Relaxed structures from a DFT study of In on Ga's site at the Ga core of the 30° Shockley partial in GaP (F-43m)

They can include metastable forms and reference structures, such as a clean host or a free molecule. Learned potentials proposed many of the starting structures, and made any amorphous part.

The defect in the dipole's cell (Ga287InP288, charge -2), relaxed in r2SCAN:
576
Lattice="20.6184 -18.908 0.9328 19.5518 18.908 -0.8187 0 0 15.4207" pbc="T T T"
P 12.014 9.039 -0.345
Ga 27.625 9.84 -0.272
P 16.536 5.89 -0.176
Ga 25.443 6.678 -0.194
P 18.742 9.032 -0.154
P 25.415 9.033 -0.197
Ga 14.259 9.816 -0.223
P 14.284 12.184 -0.198
Ga 16.597 3.532 -0.114
Ga 23.289 3.532 -0.092
P 23.226 5.89 -0.144
Ga 18.765 6.672 -0.143
Ga 20.97 9.818 -0.147
P 20.973 12.176 -0.111
Ga 16.527 12.967 -0.123
Ga 23.197 12.966 -0.135
P 23.219 15.322 -0.058
Ga 14.626 0.386 0.036
P 16.584 15.33 -0.037
Ga 18.826 16.13 -0.011
P 12.472 -0.449 0.116
Ga 25.813 -2.749 0.224
P 30.279 -3.499 0.35
Ga 12.494 -2.815 0.26
Ga 10.324 -6.058 0.437
P 10.348 -3.749 0.445
Ga 30.377 -5.87 0.469
P 8.074 -6.732 0.578
Ga 5.879 -2.781 0.714
In 32.661 -2.697 0.823
P 5.925 -0.415 0.915
Ga 3.772 0.409 0.96
P 39.606 -0.408 1.068
Ga 37.416 0.399 1.126
P 4.062 2.764 1.178
P 32.88 -0.22 1.261
Ga 6.346 3.509 1.271
P 6.39 5.884 1.343
Ga 33.165 3.61 1.45
P 33.202 5.959 1.482
Ga 8.643 6.649 1.509
P 10.99 2.683 1.633
P 30.941 2.923 1.622
Ga 28.758 6.735 1.613
P 28.747 9.076 1.632
Ga 10.893 9.855 1.557
P 9.225 -0.617 1.654
Ga 13.214 3.517 1.733
P 13.163 5.884 1.658
P 26.56 5.903 1.726
Ga 15.4 6.669 1.737
P 15.387 9.033 1.717
Ga 24.306 9.821 1.74
P 17.734 2.746 1.835
P 24.406 2.747 1.84
Ga 19.952 3.531 1.846
Ga 26.614 3.542 1.778
P 19.89 5.89 1.791
Ga 22.112 6.675 1.784
P 22.085 9.032 1.776
Ga 17.622 9.817 1.771
P 17.636 12.179 1.806
P 24.304 12.174 1.772
Ga 19.868 12.969 1.827
P 28.891 -0.386 1.882
Ga 24.532 0.388 1.937
P 19.911 15.328 1.908
Ga 22.138 16.132 1.892
P 15.698 -0.406 1.993
P 22.322 -0.404 1.973
Ga 11.325 0.35 1.988
Ga 17.888 0.389 1.97
P 18.002 -16.138 2.129
Ga 20.23 -15.345 2.101
P 20.231 -3.545 2.104
Ga 15.79 -2.765 2.113
Ga 22.451 -2.762 2.107
P 20.294 -12.982 2.171
Ga 15.866 -12.177 2.225
Ga 22.529 -12.201 2.187
P 15.869 -9.823 2.245
P 22.548 -9.837 2.208
Ga 18.089 -9.043 2.204
P 18.067 -6.685 2.184
P 24.772 -6.696 2.224
Ga 13.625 -5.929 2.244
Ga 20.289 -5.904 2.171
P 13.596 -3.576 2.191
P 26.943 -3.539 2.203
Ga 29.167 -2.711 2.24
Ga 24.785 -9.062 2.258
Ga 27.007 -5.903 2.29
Ga 9.218 -2.905 2.323
Ga 30.924 0.673 2.259
P 29.279 -9.873 2.394
Ga 11.432 -9.098 2.353
P 11.431 -6.767 2.359
P 31.531 -6.667 2.437
Ga 6.969 -5.941 2.525
P 6.983 -3.597 2.59
Ga 33.795 -5.937 2.669
P 33.902 -3.588 2.84
Ga 7.237 0.321 2.799
Ga 36.135 -2.78 2.858
P 2.679 -0.408 2.861
Ga 0.502 0.403 2.918
P 36.331 -0.415 3.045
Ga 34.154 0.399 3.16
P 7.518 2.676 3.183
P 34.252 2.781 3.346
Ga 32.098 6.734 3.432
Ga 9.796 3.426 3.504
P 9.778 5.826 3.462
P 29.855 6.038 3.549
P 12.017 9.04 3.511
Ga 29.879 3.72 3.564
Ga 12.012 6.657 3.561
Ga 14.263 9.811 3.64
Ga 27.635 9.845 3.579
P 14.369 2.741 3.697
P 27.726 2.762 3.701
Ga 16.593 3.529 3.742
P 16.536 5.89 3.679
P 23.231 5.892 3.71
Ga 18.765 6.673 3.712
Ga 25.448 6.687 3.659
P 18.745 9.032 3.7
P 25.42 9.041 3.656
Ga 20.973 9.82 3.707
P 14.287 12.174 3.672
P 20.981 12.179 3.741
Ga 16.527 12.966 3.741
Ga 23.206 12.975 3.715
Ga 27.8 0.378 3.825
P 21.076 2.744 3.785
Ga 23.288 3.533 3.762
P 16.599 15.327 3.846
P 23.245 15.33 3.784
P 19 -0.401 3.911
P 25.604 -0.403 3.904
Ga 14.546 0.383 3.886
Ga 21.204 0.386 3.892
Ga 18.832 16.13 3.861
P 21.327 -16.138 4.022
Ga 23.576 -15.348 4.043
Ga 19.108 -2.758 4.022
P 12.363 -0.423 3.959
Ga 16.908 -15.336 4.077
P 16.965 -12.974 4.139
P 23.642 -12.984 4.116
Ga 19.188 -12.192 4.108
P 19.2 -9.83 4.131
Ga 21.428 -9.05 4.132
P 21.409 -6.689 4.109
Ga 16.95 -5.902 4.112
Ga 23.639 -5.911 4.136
P 23.576 -3.551 4.062
P 16.899 -3.545 4.051
Ga 12.459 -2.783 4.099
Ga 25.8 -2.755 4.097
Ga 25.895 -12.223 4.194
P 25.919 -9.847 4.198
Ga 14.758 -9.042 4.184
P 14.738 -6.691 4.171
P 28.17 -6.671 4.241
P 30.443 -3.443 4.228
P 12.545 -9.835 4.272
Ga 28.161 -9.054 4.297
Ga 10.304 -5.96 4.273
Ga 30.412 -5.834 4.33
P 10.286 -3.626 4.264
P 8.078 -6.719 4.428
Ga 5.914 -2.756 4.556
Ga 32.736 -2.732 4.701
P 6.028 -0.403 4.715
Ga 31.001 0.639 4.736
Ga 3.85 0.389 4.766
P 39.574 -0.407 4.951
Ga 37.38 0.398 5.016
P 4.081 2.753 5.021
P 33.05 -0.404 5.085
Ga 6.372 3.473 5.113
P 6.402 5.863 5.187
Ga 33.184 3.625 5.292
P 33.207 5.969 5.342
P 30.986 2.884 5.436
Ga 8.649 6.643 5.356
Ga 10.894 9.855 5.412
P 9.077 -0.556 5.499
P 10.983 2.679 5.497
P 13.163 5.883 5.513
Ga 28.752 6.756 5.5
P 28.742 9.095 5.501
Ga 13.199 3.512 5.591
Ga 26.605 3.551 5.616
P 19.89 5.889 5.646
P 26.556 5.912 5.583
Ga 15.4 6.665 5.594
Ga 22.112 6.675 5.637
P 15.393 9.027 5.574
P 22.086 9.032 5.63
Ga 17.627 9.814 5.626
Ga 24.307 9.824 5.594
P 24.305 12.176 5.625
P 29.059 -0.339 5.729
P 17.729 2.746 5.69
P 24.398 2.75 5.697
Ga 19.948 3.53 5.702
P 17.647 12.175 5.661
Ga 19.878 12.969 5.679
Ga 22.165 16.136 5.738
P 15.661 -0.399 5.837
P 22.3 -0.405 5.843
Ga 17.863 0.389 5.818
Ga 24.501 0.391 5.817
P 19.938 15.328 5.762
Ga 11.161 0.319 5.862
P 17.997 -16.14 5.99
Ga 20.227 -15.345 5.961
P 20.294 -12.981 6.028
Ga 22.53 -12.197 6.043
P 18.064 -6.683 6.045
Ga 20.285 -5.903 6.03
P 13.565 -3.551 6.039
P 20.224 -3.545 5.967
P 26.993 -3.519 6.046
Ga 15.765 -2.756 5.965
Ga 22.443 -2.762 5.969
Ga 15.87 -12.172 6.082
P 15.869 -9.818 6.105
P 22.553 -9.832 6.062
Ga 24.792 -9.054 6.11
Ga 18.089 -9.04 6.063
P 24.786 -6.687 6.076
Ga 13.61 -5.904 6.097
Ga 27.024 -5.888 6.142
Ga 29.233 -2.678 6.078
P 29.282 -9.875 6.246
Ga 11.42 -9.058 6.205
P 11.406 -6.717 6.199
Ga 9.174 -2.759 6.195
P 31.53 -6.668 6.296
Ga 6.967 -5.928 6.376
P 6.98 -3.592 6.445
Ga 33.783 -5.915 6.519
P 33.83 -3.549 6.633
Ga 36.093 -2.766 6.704
P 2.732 -0.404 6.686
Ga 7.305 0.315 6.719
Ga 0.548 0.4 6.755
P 36.261 -0.401 6.937
Ga 34.053 0.423 7.06
P 7.508 2.69 7.06
P 34.235 2.788 7.201
P 9.779 5.835 7.318
Ga 32.088 6.739 7.286
Ga 9.781 3.437 7.351
Ga 29.89 3.604 7.392
P 29.872 5.961 7.392
Ga 12.013 6.66 7.414
P 12.019 9.043 7.365
Ga 27.626 9.865 7.437
P 27.708 2.777 7.545
P 16.537 5.886 7.534
Ga 25.442 6.687 7.517
P 25.417 9.043 7.513
Ga 14.263 9.818 7.486
P 14.29 12.184 7.512
Ga 27.875 0.423 7.62
P 14.362 2.741 7.552
P 21.07 2.744 7.643
Ga 16.585 3.526 7.598
Ga 23.285 3.535 7.62
P 23.226 5.894 7.568
Ga 18.765 6.671 7.568
P 18.747 9.031 7.556
Ga 20.975 9.82 7.562
P 20.985 12.179 7.597
Ga 16.533 12.968 7.588
Ga 23.209 12.977 7.568
P 23.25 15.332 7.643
P 25.663 -0.392 7.729
Ga 14.517 0.382 7.743
P 16.598 15.329 7.675
Ga 18.842 16.131 7.702
P 12.334 -0.41 7.814
P 18.965 -0.4 7.771
Ga 21.175 0.385 7.753
P 21.341 -16.14 7.87
Ga 23.59 -15.352 7.883
Ga 16.904 -15.343 7.936
P 16.876 -3.54 7.907
P 23.594 -3.545 7.909
Ga 19.089 -2.757 7.878
Ga 25.824 -2.747 7.935
P 16.963 -12.98 7.995
P 23.648 -12.987 7.965
Ga 19.188 -12.195 7.964
Ga 25.901 -12.226 8.033
P 19.204 -9.833 7.985
P 25.921 -9.85 8.046
Ga 21.432 -9.05 7.986
Ga 14.746 -9.036 8.039
P 14.719 -6.681 8.026
P 21.416 -6.689 7.962
Ga 16.936 -5.897 7.968
Ga 23.647 -5.907 7.986
Ga 12.433 -2.762 7.961
P 12.527 -9.817 8.126
Ga 28.163 -9.057 8.148
P 28.169 -6.675 8.096
Ga 10.291 -5.923 8.13
P 10.257 -3.594 8.117
P 30.424 -3.45 8.091
Ga 30.408 -5.838 8.187
P 8.072 -6.706 8.283
Ga 5.917 -2.757 8.41
Ga 32.693 -2.703 8.538
P 6.023 -0.398 8.588
Ga 3.85 0.395 8.622
P 39.625 -0.409 8.791
Ga 37.43 0.395 8.844
P 32.864 -0.357 8.95
P 4.077 2.76 8.875
Ga 6.356 3.51 8.955
P 6.395 5.887 9.042
Ga 33.164 3.606 9.159
P 33.201 5.955 9.19
Ga 8.648 6.649 9.209
P 10.975 2.688 9.35
P 30.951 2.89 9.325
Ga 28.758 6.746 9.324
P 28.742 9.091 9.342
Ga 10.896 9.853 9.267
Ga 13.193 3.515 9.444
P 13.162 5.884 9.369
P 26.56 5.909 9.435
Ga 15.399 6.664 9.445
P 15.393 9.027 9.422
P 9.079 -0.54 9.508
P 17.72 2.743 9.548
P 24.405 2.75 9.549
Ga 26.613 3.547 9.488
P 19.885 5.886 9.504
Ga 22.108 6.673 9.496
P 22.083 9.031 9.487
Ga 17.626 9.817 9.479
Ga 24.304 9.822 9.45
P 17.647 12.179 9.514
P 24.301 12.175 9.483
Ga 19.88 12.972 9.533
P 28.884 -0.391 9.591
Ga 24.53 0.39 9.644
Ga 19.941 3.527 9.559
P 19.94 15.332 9.613
Ga 22.172 16.137 9.594
P 15.616 -0.397 9.712
P 22.321 -0.405 9.678
Ga 11.163 0.337 9.732
Ga 17.83 0.386 9.684
P 18.01 -16.143 9.839
Ga 20.238 -15.348 9.81
P 20.227 -3.546 9.809
Ga 15.747 -2.753 9.827
Ga 22.447 -2.763 9.812
P 20.299 -12.985 9.881
Ga 15.864 -12.179 9.934
Ga 22.534 -12.203 9.894
P 22.552 -9.838 9.916
Ga 18.088 -9.043 9.913
P 18.065 -6.686 9.891
P 24.778 -6.696 9.929
Ga 20.287 -5.905 9.879
P 13.542 -3.541 9.902
P 26.969 -3.539 9.903
Ga 29.201 -2.711 9.94
P 15.868 -9.824 9.952
Ga 24.79 -9.061 9.96
Ga 13.597 -5.895 9.957
Ga 27.014 -5.902 9.996
Ga 30.936 0.63 9.955
P 29.282 -9.871 10.103
Ga 11.408 -9.029 10.064
P 11.382 -6.677 10.07
P 31.534 -6.671 10.149
Ga 9.163 -2.758 10.066
Ga 6.963 -5.935 10.233
P 6.978 -3.6 10.302
Ga 33.787 -5.918 10.359
P 33.842 -3.553 10.43
Ga 36.11 -2.78 10.541
Ga 7.255 0.369 10.545
P 2.762 -0.401 10.564
Ga 0.56 0.397 10.628
P 36.329 -0.42 10.752
Ga 34.138 0.359 10.851
P 7.48 2.723 10.907
P 34.247 2.751 11.042
Ga 32.093 6.74 11.128
Ga 9.762 3.436 11.195
P 9.773 5.833 11.176
P 12.017 9.037 11.221
Ga 29.885 3.702 11.264
P 29.857 6.026 11.251
Ga 12.009 6.654 11.27
Ga 14.263 9.807 11.334
Ga 27.634 9.848 11.291
P 14.349 2.735 11.41
P 27.725 2.761 11.407
P 16.529 5.884 11.391
P 23.23 5.892 11.421
Ga 18.759 6.669 11.424
Ga 25.447 6.688 11.369
P 18.743 9.03 11.411
P 25.419 9.043 11.367
Ga 20.971 9.82 11.418
P 14.291 12.169 11.354
Ga 16.53 12.966 11.443
Ga 23.209 12.975 11.427
Ga 27.795 0.378 11.532
P 21.074 2.743 11.494
Ga 16.579 3.522 11.457
Ga 23.287 3.532 11.471
P 20.983 12.18 11.453
P 16.602 15.329 11.525
P 23.252 15.335 11.505
P 18.992 -0.403 11.604
P 25.601 -0.406 11.607
Ga 14.471 0.378 11.636
Ga 21.199 0.385 11.592
Ga 18.838 16.13 11.551
P 21.341 -16.141 11.729
Ga 23.587 -15.353 11.739
P 16.89 -3.546 11.748
Ga 19.102 -2.76 11.725
P 12.25 -0.414 11.736
Ga 16.904 -15.35 11.782
P 16.963 -12.985 11.845
P 23.647 -12.987 11.823
Ga 19.187 -12.199 11.815
P 19.2 -9.836 11.837
Ga 21.429 -9.055 11.838
P 21.409 -6.694 11.814
Ga 16.946 -5.902 11.816
Ga 23.639 -5.916 11.84
P 23.574 -3.556 11.76
Ga 12.426 -2.763 11.839
Ga 25.796 -2.759 11.787
Ga 25.895 -12.214 11.889
P 25.918 -9.842 11.903
Ga 14.755 -9.041 11.886
P 14.731 -6.689 11.866
P 30.432 -3.448 11.939
P 12.538 -9.825 11.959
Ga 28.162 -9.055 12.004
P 28.169 -6.673 11.95
Ga 10.268 -5.89 12.021
Ga 30.41 -5.839 12.038
P 10.22 -3.527 12.035
P 8.066 -6.715 12.143
Ga 5.931 -2.784 12.269
Ga 32.731 -2.739 12.35
Ga 31 0.623 12.436
P 6.109 -0.419 12.453
Ga 3.903 0.395 12.503
P 39.591 -0.407 12.647
Ga 37.389 0.396 12.718
P 4.081 2.762 12.735
P 33.046 -0.418 12.799
Ga 6.345 3.535 12.812
P 6.39 5.901 12.9
Ga 33.181 3.619 12.982
P 33.206 5.963 13.033
P 30.986 2.87 13.142
Ga 8.645 6.653 13.066
Ga 10.893 9.852 13.121
P 10.937 2.664 13.217
P 13.149 5.868 13.228
Ga 28.754 6.746 13.202
P 28.743 9.085 13.207
Ga 13.184 3.493 13.304
Ga 26.605 3.547 13.324
P 26.556 5.908 13.291
Ga 15.39 6.659 13.304
Ga 22.111 6.672 13.348
P 15.383 9.026 13.281
P 22.081 9.029 13.342
Ga 17.62 9.812 13.335
Ga 24.303 9.815 13.306
P 24.294 12.167 13.343
P 29.05 -0.344 13.434
P 17.732 2.744 13.399
P 24.399 2.747 13.404
Ga 19.951 3.529 13.412
P 19.888 5.887 13.357
P 17.64 12.175 13.369
Ga 19.873 12.969 13.389
P 15.685 -0.409 13.529
P 22.302 -0.408 13.543
Ga 17.88 0.387 13.517
Ga 24.502 0.387 13.521
P 19.925 15.329 13.468
Ga 22.154 16.135 13.45
P 18.001 -16.142 13.696
Ga 20.231 -15.348 13.665
P 20.295 -12.985 13.736
Ga 22.53 -12.201 13.75
P 18.066 -6.687 13.745
Ga 20.287 -5.906 13.734
P 13.58 -3.571 13.737
P 20.227 -3.548 13.666
P 26.956 -3.529 13.742
Ga 15.778 -2.766 13.671
Ga 22.446 -2.765 13.671
Ga 11.169 0.342 13.729
Ga 15.87 -12.177 13.784
P 15.87 -9.823 13.804
P 22.549 -9.837 13.771
Ga 24.788 -9.06 13.819
Ga 18.09 -9.044 13.767
P 24.777 -6.693 13.785
Ga 13.618 -5.923 13.802
Ga 27.013 -5.897 13.847
Ga 29.178 -2.687 13.76
Ga 11.423 -9.078 13.9
P 11.414 -6.739 13.889
P 29.279 -9.871 13.959
P 31.529 -6.674 14.004
Ga 6.959 -5.96 14.096
Ga 9.168 -2.887 14.076
Ga 33.794 -5.946 14.204
P 6.954 -3.62 14.183
P 33.883 -3.6 14.22
Ga 36.111 -2.771 14.388
P 2.74 -0.402 14.399
Ga 0.547 0.399 14.459
Ga 7.069 0.388 14.47
P 36.259 -0.402 14.636
P 9.161 -0.604 14.79
Ga 34.063 0.454 14.754
P 7.459 2.726 14.759
P 34.239 2.813 14.899
P 9.766 5.836 15.033
Ga 32.094 6.719 14.985
Ga 9.759 3.444 15.071
Ga 29.887 3.602 15.095
P 29.872 5.956 15.096
Ga 12.007 6.656 15.128
Ga 27.873 0.419 15.33
P 14.375 2.735 15.261
P 27.707 2.773 15.254
P 25.66 -0.394 15.438
P 21.075 2.742 15.351
P 18.988 -0.403 15.468
Ga 21.192 0.383 15.458
P 21.335 -16.141 15.583
Ga 23.581 -15.352 15.599
Ga 16.909 -15.333 15.641
P 16.897 -3.55 15.607
P 23.587 -3.547 15.619
Ga 19.106 -2.76 15.583
P 16.964 -12.972 15.702
P 23.641 -12.989 15.678
Ga 19.189 -12.192 15.672
P 19.202 -9.83 15.693
Ga 14.754 -9.052 15.743
Ga 21.431 -9.05 15.696
P 14.735 -6.699 15.726
P 21.413 -6.689 15.671
Ga 16.948 -5.907 15.673
Ga 23.644 -5.909 15.697
Ga 25.889 -12.224 15.755
P 25.908 -9.853 15.763
P 12.537 -9.842 15.818
P 28.144 -6.695 15.807
Ga 28.149 -9.07 15.861
